Q: What does PET-MAD-S 1.6+D3(BJ) (machine-learned potential) give for triclinic ordered Zn₀.₂₅Cd₀.₇₅SnAs₁.₅Sb₀.₅ (space group #1)?
A: The transverse speed of sound in a polycrystal is 2.022 km/s and the elastic Debye temperature is 220.2 K.